DFT results

PtPdNi2Si4 (Pm) was studied in PBEsol, where its minimum distance from Pt to its nearest neighbors equals 2.407 Å and its maximum first-shell Pt–neighbour separation r_max equals 2.832 Å.